crystal  symmetry  functional  result
Cl5Rb2Sc  P4/mmm  r²SCAN+rVV10  density ρ 2.59 g/cc; energy above the lowest-energy combination of other phases 40 meV per atom; E_coh 3.99 eV per atom
double perovskite Ca2MgO6W  -  PBE  density ρ 5.37 g/cc; energy above the lowest-energy combination of other phases -15 meV per atom; E_coh 6.00 eV per atom
BeAl2GeO6  P21  r2SCAN  density ρ 4.52 g/cc; energy above the lowest-energy combination of other phases 11 meV per atom; E_coh 5.99 eV per atom
Co3La4O10  Fmm2  r²SCAN+U  density ρ 7.12 g/cc; energy above the lowest-energy combination of other phases 23 meV per atom; Fermi-level density of states 0.06 per eV per atom
LaAc2O4Br  P4/mmm  r²SCAN+rVV10  density ρ 7.33 g/cc; E_coh 6.61 eV per atom
AuPSr  P6_3/mmc  r²SCAN+rVV10  density ρ 7.67 g/cc; energy above the lowest-energy combination of other phases -111 meV per atom; E_coh 4.15 eV per atom; Fermi-level density of states 0.05 per eV per atom
Sr(OH)2·H2O  Cm  r²SCAN+rVV10  density ρ 3.32 g/cc; energy above the lowest-energy combination of other phases 41 meV per atom; E_coh 4.12 eV per atom
CoAlCr2O6  R3  PBE  density ρ 5.15 g/cc; energy above the lowest-energy combination of other phases 22 meV per atom; E_coh 5.51 eV per atom
Br2CsIn  Pmc2_1  r²SCAN+rVV10  density ρ 4.73 g/cc; E_coh 2.96 eV per atom
B2Co2Sr  I4/mmm  r2SCAN  density ρ 5.53 g/cc; E_coh 5.01 eV per atom; Fermi-level density of states 0.22 per eV per atom
Sc2Al3C3N  P63/mmc  PBE  density ρ 3.47 g/cc; E_coh 5.87 eV per atom; Fermi-level density of states 0.02 per eV per atom
Os5PdRe4  Amm2  r2SCAN  density ρ 20.98 g/cc; E_coh 7.54 eV per atom; Fermi-level density of states 0.53 per eV per atom